Calculated properties

r²SCAN run on rhombohedral Cu4NaAs2 (space group R-3m) finished: Bader partial charge averaged over Na sites = 0.85 e, Bader partial charge averaged over Cu sites = 0.14 e, Bader partial charge averaged over As sites = -0.70 e
r²SCAN run on SrCaY2 (space group P4mm) finished: Bader partial charge averaged over Sr sites = 0.81 e, Bader partial charge averaged over Ca sites = 0.66 e
r²SCAN run on Hf7TiO16 (space group P-1) finished: Bader partial charge averaged over Hf sites = 2.73 e, Bader partial charge averaged over Ti sites = 2.36 e, Bader partial charge averaged over O sites = -1.34 e
r²SCAN+rVV10 run on hexagonal Er2Cs3I9 (space group P63/mmc) finished: Bader partial charge averaged over Cs sites = 0.85 e, Bader partial charge averaged over Er sites = 1.87 e, Bader partial charge averaged over I sites = -0.70 e
r²SCAN+U run on MgFeP4O12 (space group C2/c) finished: Bader partial charge averaged over Mg sites = 1.80 e, Bader partial charge averaged over Fe sites = 1.57 e, Bader partial charge averaged over P sites = 3.89 e, Bader partial charge averaged over O sites = -1.58 e
r²SCAN run on cubic AuCuLaCa (space group F-43m) finished: Bader partial charge averaged over Ca sites = 1.34 e, Bader partial charge averaged over La sites = 1.37 e, Bader partial charge averaged over Cu sites = -1.05 e, Bader partial charge averaged over Au sites = -1.65 e
r²SCAN run on orthorhombic IrLa (space group Cmcm) finished: Bader partial charge averaged over La sites = 1.41 e, Bader partial charge averaged over Ir sites = -1.41 e
r²SCAN+rVV10 run on orthorhombic TiRb2TeSe2 (space group Cmcm) finished: Bader partial charge averaged over Rb sites = 0.80 e, Bader partial charge averaged over Ti sites = 1.65 e, Bader partial charge averaged over Te sites = -1.08 e, Bader partial charge averaged over Se sites = -1.09 e
r²SCAN+U run on Li3MgNi3O8 (space group P1) finished: Bader partial charge averaged over Li sites = 0.91 e, Bader partial charge averaged over Mg sites = 1.73 e, Bader partial charge averaged over Ni sites = 1.50 e, Bader partial charge averaged over O sites = -1.12 e
r²SCAN run on hexagonal ZnZr5Si3 (space group P63/mcm) finished: Bader partial charge averaged over Zr sites = 1.22 e, Bader partial charge averaged over Zn sites = -0.83 e, Bader partial charge averaged over Si sites = -1.75 e
r²SCAN run on tetragonal ZnPd5Mg2Si2 (space group P4/mbm) finished: Bader partial charge averaged over Mg sites = 1.63 e, Bader partial charge averaged over Pd sites = -0.92 e, Bader partial charge averaged over Zn sites = 0.34 e, Bader partial charge averaged over Si sites = 0.51 e
r²SCAN run on Mn2Al5Ge5 (space group Cmcm) finished: Bader partial charge averaged over Mn sites = 0.16 e, Bader partial charge averaged over Al sites = 1.45 e, Bader partial charge averaged over Ge sites = -1.52 e